r2SCAN+rVV10 gives a neutral v_Ca center in CaNi₅ in P6/mmm, #191 (36-atom supercell) an average DOS within approximately ±0.4 eV of the Fermi level of 1.045 states/eV per atom, a spin polarization near the Fermi level of -68.92 %, a net magnetic moment of the simulation cell (spin only) of 17.34 μ_B and a maximum site-projected spin moment of 0.768 μ_B.

rev-vdW-DF2 gives Hf₃Zr₂Se₇Te₃ in P3m1, #156 an average DOS within approximately ±0.4 eV of the Fermi level of 0.222 states/eV per atom.

r2SCAN+SOC predicts that Sc₄SnC₂Se in P6̄m2, #187 has an average DOS within approximately ±0.4 eV of the Fermi level of 0.221 states/eV per atom.

DFT (r2SCAN) gives Ba₂MgCu₂ in P4/mbm, #127 an average DOS within approximately ±0.4 eV of the Fermi level of 0.673 states/eV per atom.